DFT results

Compound, Symmetry, Case, Theory, Remark, Result
KVOBr3Cl, P1, under biaxial strain of +1.5% in the (001) plane, r2SCAN, doubtful, ε∞ (isotropic average) 3.917; directionally averaged long-wavelength refractive index 1.979
ordered MgHf0.5Zr0.5Cu2, P4/mmm, -, LDA, -, V/N 15 Å³ per atom
Lu3ScS8, P1, same cell size and shape as YLu3S8, r2SCAN, -, static k value 13
Cd3HgS2Se2, P3m1, -, Stillinger-Weber (force field), -, bulk modulus 57 GPa
ZnPbGeO4, Pmc21, -, LDA, -, mean density of states in a window of roughly ±0.4 eV centred on EF 0.173 states/eV per atom
NbVBr6, I4/mmm, -, r2SCAN, -, V/N 35 Å³ per atom
InGa2Zn, Pmmm, -, SevenNet-l3i5 (machine-learned potential), doubtful: it relaxed to a cell whose proportions differ from the given one's by over 8%, ΔEf 0.0 eV per atom
Au2AgZn, P4/mmm, -, HSE12s, -, theoretical E_gap 0.0 eV
ordered Mg0.5Zn1.5Pt, Cmmm, -, PBEsol, -, mean density of states in a window of roughly ±0.4 eV centred on EF 0.324 states/eV per atom
Ba3Sr3As4P2, P-62m, -, LDA, doubtful: it includes the strain energy of another functional's geometry, ΔEf -1.2 eV per atom
NaAlSnTeSe3, P1, -, PBEsol, -, bulk modulus 18 GPa
Pt2Cu5Ni, I4/mmm, under biaxial strain of -2% in the (100) plane, EAM (force field), -, ΔE vs. the undeformed cell 8.800 meV/atom; mean in-plane normal stress in the tension-positive convention -6.166 GPa
GeCSi6, Pm, -, HSE06, -, V/N 18 Å³ per atom
Cs2NaTaTe4, I-42m, -, PBEsol, -, elastic Debye temperature θD 96.28 K
ScRhPt2, P4/mmm, -, PBEsol, -, mean density of states in a window of roughly ±0.2 eV centred on EF 0.800 states/eV per atom; mean magnitude of the group velocity on the Fermi surface 4.323 10⁵ m/s; Voigt–Reuss–Hill shear modulus 117.5 GPa; VRH-averaged elastic modulus E 300.1 GPa; elastic modulus C11 337.7 GPa; elastic modulus C12 168.6 GPa
ZrAgGa2, P4/mmm, +3% biaxial strain in the (001) plane, r2SCAN, -, length of lattice vector a 4.339 Å; cell parameter along the c axis 3.835 Å; crystallographic density Dx 7.785 g cm⁻³; average nearest-neighbor distance 2.896 Å; shortest Ag nearest-neighbour distance 2.896 Å; longest Ag–neighbour distance in the first coordination sphere 3.068 Å